Computed values

[r2SCAN+rVV10] H-covered 4H-SiC(000-1), reaction Al(CH3)3(g) + H* → Al(CH3)2* + CH4(g) (exchange with a surface group; the two bonds swap partners) at a surface C atom, 0.98 nm² cell: length of the newly formed Al–C bond in the product = 1.95 Å